compound & method & remark & result \\
\hline
surface reaction AlHF2_ads → AlF2_ads + H_ads on single-crystal Ir(111) & harmonic transition-state theory on RPBE//rev-vdW-DF2 & a bond is so stretched that an adsorbate may be little more than its pieces; no saddle was found on the path & log10 of the forward rate constant in s⁻¹ (200 °C) 11.8; log10 of the forward rate constant in s⁻¹ (300 °C) 12.2; log10 of the forward rate constant in s⁻¹ (400 °C) 12.5 \\
Si2H6* + Br* -> SiH3SiH2* + HBr* step on the Si-terminated Mo3Si(110) slab & harmonic transition-state theory on rev-vdW-DF2 & this method missed its lab check on barriers; an adsorbate has partly split & log10 of the forward rate constant in s⁻¹ (200 °C, per site at unit coverages) 3.7; log10 of the forward rate constant in s⁻¹ (300 °C, per site at unit coverages) 5.6; log10 of the forward rate constant in s⁻¹ (400 °C, per site at unit coverages) 6.9; log10 of the backward rate constant in s⁻¹ (300 °C, per site at unit coverages) 10.0 \\
Al–F bond cleavage (Al(CH3CH(CH2)CH3)2F* → Al(CH3CH(CH2)CH3)2* + F*) on the Al termination of γ-TiAl(110) & harmonic transition-state theory on RPBE//rev-vdW-DF2 & - & log10 of the forward rate constant in s⁻¹ (200 °C) 7.7; log10 of the forward rate constant in s⁻¹ (300 °C) 8.6; log10 of the forward rate constant in s⁻¹ (400 °C) 9.3; log10 of the backward rate constant in s⁻¹ (300 °C, per site at unit coverages) 11.8; log10 of the reaction probability per collision from the gas (300 °C) -7.5 \\
the reaction AlHF2* → AlF2* + H* on Al-terminated Al3Ta(110) & harmonic transition-state theory on optB88-vdW//rev-vdW-DF2 & the same calculation in rev-vdW-DF2 missed its lab check on barriers & log10 of the forward rate constant in s⁻¹ (200 °C) 5.4; log10 of the forward rate constant in s⁻¹ (300 °C) 6.9; log10 of the forward rate constant in s⁻¹ (400 °C) 8.0; log10 of the reaction probability per collision from the gas (300 °C) 0.0 \\
Ta(CH3O)2(NH)(ads) → Ta(CH3O)(NH)(ads) + CH3O(ads) on ε-TaN(10-11) (N termination) & harmonic transition-state theory on rev-vdW-DF2 & this method missed its lab check on barriers; an earlier saddle may be higher & log10 of the forward rate constant in s⁻¹ (200 °C) 1.0; log10 of the forward rate constant in s⁻¹ (300 °C) 3.2; log10 of the forward rate constant in s⁻¹ (400 °C) 4.7; log10 of the backward rate constant in s⁻¹ (300 °C, per site at unit coverages) 4.0 \\
the reaction SiClCH3* → SiCH3* + Cl* on Ru(0001) & harmonic transition-state theory on RPBE//rev-vdW-DF2 & - & log10 of the forward rate constant in s⁻¹ (200 °C) 11.8; log10 of the forward rate constant in s⁻¹ (300 °C) 11.9; log10 of the forward rate constant in s⁻¹ (400 °C) 12.0; log10 of the backward rate constant in s⁻¹ (300 °C, per site at unit coverages) 6.3 \\
surface reaction SiHF2_ads → SiF2_ads + H_ads on single-crystal Rh(211) & harmonic transition-state theory on RPBE//rev-vdW-DF2 & the saddle is mainly another motion than the bond's breaking & log10 of the forward rate constant in s⁻¹ (200 °C) 12.1; log10 of the forward rate constant in s⁻¹ (300 °C) 12.1; log10 of the forward rate constant in s⁻¹ (400 °C) 12.1; log10 of the backward rate constant in s⁻¹ (300 °C, per site at unit coverages) 2.3 \\
MoO2(CH3)Br(ads) → MoO2Br(ads) + CH3(ads) on Mo(110) & harmonic transition-state theory on optB88-vdW//rev-vdW-DF2 & the same calculation in rev-vdW-DF2 missed its lab check on barriers & log10 of the forward rate constant in s⁻¹ (200 °C) 9.6; log10 of the forward rate constant in s⁻¹ (300 °C) 10.2; log10 of the forward rate constant in s⁻¹ (400 °C) 10.6; log10 of the backward rate constant in s⁻¹ (300 °C, per site at unit coverages) 7.2 \\